Calculated properties

* B2SbAs [Cm], Cm order with 50% unlike pairs: PET-MAD-S 1.6 (machine-learned potential) energy per atom referenced to the Cm-ordered phase with 44% unlike pairs -4.626 meV/atom
* triclinic ordered Ba2HgAs0.5P1.5 [P1], Cm-type order, 31% pairs of dissimilar atoms: r2SCAN meta-GGA energy per atom referenced to the Cm-ordered phase with 44% unlike pairs 4.874 meV/atom
* monoclinic Hf1 S2 Se1 Te3 Zr2 [Cm], Cm-type order, 38% pairs of dissimilar atoms: HSE06+D3(BJ) (remark: doubtful: it includes the strain energy of another functional's geometry) energy per atom referenced to the Cm-ordered phase with 44% unlike pairs -12.83 meV/atom
* monoclinic Al1 Ga2 N3 [Cm], Cm-type order, 39% pairs of dissimilar atoms: DFT (PBEsol) energy per atom referenced to the Cm-ordered phase with 44% unlike pairs -0.830 meV/atom